Calculated properties

| Crystal | Symmetry | System | Theory | Remark | Result |
|---|---|---|---|---|---|
| α-CaF2 | - | La-vacancy pair (La_Ca–V_Ca) | r²SCAN | the host may rearrange around La_Ca–v_Ca(+1); the host may rearrange around v_Ca(0) | binding energy of the complex for La_Ca^{•} + V_Ca^{×} -> (La_Ca-V_Ca)^{•} (> 0 is attractive) 0.39 eV |
| Al5Ba4 | No. 194 | (10-10) slab, top layer Al, then a half-occupied layer of Ba and Ba2Al2 | r²SCAN | - | work function Φ 2.16 eV |
| orthorhombic GeMgN2 | - | (100) slab, top layer N, then MgGeN, from the bulk band edges | r²SCAN | - | electron affinity 2.48 eV |
| α-GeTe | - | Al-on-Ge substitution | r2SCAN+rVV10 with HSE06 band edges | - | charge-state transition level (+1/0) referenced to the VBM 0.18 eV; donor ionization energy (+1/0) 0.55 eV; acceptor ionization energy (0/−1) 0.38 eV; charge-state transition level (0/−1) under the CBM 0.34 eV |
| O9Ru2Sr3 | No. 2 | (110) slab, top layer O, then Sr2O4, O and 2 O | r²SCAN | - | work function Φ 4.91 eV |
| F6MnSnV | No. 163 | (10-10) slab, top layer Mn (out of MnV), then a half-occupied layer of F, a half-occupied layer of F, V (out of MnV) and Sn2F4, from the bulk band edges | HSE06 | - | electron affinity 2.07 eV |
| Pb2O3 | P21/c | C on O's site, site 4e at 0.06 0.07 0.36 | r2SCAN with HSE06 band edges | further charges may be stable | acceptor ionization energy (0/−1) 1.18 eV; charge-state transition level (0/−1) under the CBM 0.82 eV; charge-state transition level (−1/−2) referenced to the VBM 1.27 eV; charge-state transition level (−1/−2) under the CBM 0.73 eV |
| CaGeO3 | No. 88 | Ca on the Ge site, on the 4b lattice site at 0, 0.25, 0.62 | HSE06 | further charges may be stable | charge-state transition level (−1/−2) referenced to the VBM 1.22 eV; charge-state transition level (−1/−2) under the CBM 3.35 eV |
| X2-O5SiY2 | No. 15 | (001) slab, top layer Y, then O and O, from the bulk band edges | r²SCAN | - | electron affinity 0.40 eV |
| RbVF4·2H2O | No. 15 | (100) slab, top layer a half-occupied layer of Rb, then H | r2SCAN+U | - | surface formation energy 0.29 J m⁻² |
| RbS2Sb | No. 2 | neutral Rb vacancy, Wyckoff 2i, x = 0.21, y = 0.89, z = 0.08, rubidium-rich growth | r2SCAN+rVV10 | - | energy of formation 3.88 eV |
| O6PbTi2 | No. 12 | (10-1) slab, top layer O, then O and Ti | r²SCAN | - | energy of occupied surface states above the valence band maximum 0.25 eV; surface LUMO depth below the bulk conduction band minimum 0.28 eV; isotropic part of the surface stress tensor (positive for tension) 3.0 N/m |
| Bi3Ca5F | No. 140 | H interstitial, under the most favorable growth conditions for the defect | r2SCAN+rVV10 with HSE06 band edges | - | ΔEf(q = 0) with the Fermi energy at the VBM 0.79 eV; ΔEf(q = -1) with the Fermi energy at the VBM 0.80 eV |
| ordered Cd0.2Zn0.8Se | No. 119 | (1110) slab, top layer CdZn4Se5, then CdZn4Se5 | r²SCAN | - | isotropic part of the surface stress tensor (positive for tension) 0.3 N/m |
| FeSbSe | No. 14 | Cl-on-Se substitution | r2SCAN with HSE06 band edges | - | no. of unpaired electrons for defect charge +1 0.00; no. of unpaired electrons for defect charge 0 1 |
| KNa2O(OH) | I4mm | Ba on K's site | HSE06 | - | charge-state transition level (+1/0) referenced to the VBM 3.80 eV; donor ionization energy (+1/0) 0.04 eV |
| Bi2S6SnSr | No. 146 | (10-11) slab, top layer a half-occupied layer of S, then Bi, S and S, from the bulk band edges | HSE06 | - | ionisation energy 5.99 eV |
| Ag2GeMgO4 | No. 82 | Mg on the Ge site | HSE06 | further charges may be stable | acceptor ionization energy (0/−1) 0.91 eV; charge-state transition level (0/−1) under the CBM 1.07 eV; charge-state transition level (−1/−2) referenced to the VBM 1.58 eV; charge-state transition level (−1/−2) under the CBM 0.40 eV |
| cubic FeSe2 | - | H interstitial, under the most favorable growth conditions for the defect | r2SCAN with HSE06 band edges | - | defect formation energy at mid-gap 1.11 eV |
| HfO2 | No. 29 | Si-Si pair (Si_Hf–Si_Hf) | PBE0 | - | charge-state transition level (+1/0) referenced to the VBM 1.48 eV; charge-state transition level (0/−2) referenced to the VBM 4.93 eV |
| defect chalcopyrite Ga2Te4Zn | - | Cr-on-Zn substitution | r2SCAN+rVV10 with HSE06 band edges | further charges may be stable | charge-state transition level (+1/0) referenced to the VBM 0.34 eV; donor ionization energy (+1/0) 1.47 eV; acceptor ionization energy (0/−1) 0.98 eV; charge-state transition level (0/−1) under the CBM 0.83 eV |
| ordered CdTe0.25Se0.75 | No. 25 | Cr-on-Cd substitution, Wyck. 2h, x/a = 0.5, y/b = 0.26, z/c = 0.54 | r2SCAN+rVV10 with HSE06 band edges | - | E_ZPL (electron capture, initial charge +1) 0.86 eV; E_rel (e⁻ capture at q = +1) 0.30 eV; average phonon energy for electron capture in charge state +1 20 meV; lower bound to the Huang-Rhys S factor for electron capture at a centre in charge state +1 14.9; classical ΔEb for nonradiative electron capture at charge +1 0.27 eV; free-to-bound emission peak (radiative electron capture, initial q = +1) 0.56 eV |
| BiNiPt | No. 164 | - | r2SCAN+rVV10 | - | area-normalized exfoliation energy 40.9 meV/Å²; exfoliation energy 96 meV atom⁻¹; density of states D(EF) of the free-standing layer 0.46 per eV per atom; work function of the layer 3.92 eV; net magnetisation M of the isolated layer 0.31 μB per formula unit |
| TaNb2Mo3 | P4/mmm | (100) surface, ending in half a plane of Mo over TaNb2 | r²SCAN | - | work function Φ 3.81 eV |